| formula | space group | case | theory | remark | result |
|---|---|---|---|---|---|
| RbLi2As | R3m | - | LDA | doubtful: it includes the strain energy of another functional's geometry | formation energy from the elements -0.59 eV per atom |
| CaY2F8 | C2/m | - | PBEsol | doubtful | directionally averaged hole effective mass (harmonic mean) 6.287 mₑ |
| ordered Sn0.1Ge0.3Si0.6 | I-4m2 | uniaxially strained by -2% along [110] | PBE0 | - | atomic volume 21.9 Å³ per atom |
| Sc6Sn2C | P-3m1 | - | PBEsol | without LO-TO splitting | maximum zone-center phonon frequency (no LO-TO splitting) 527 cm^-1 |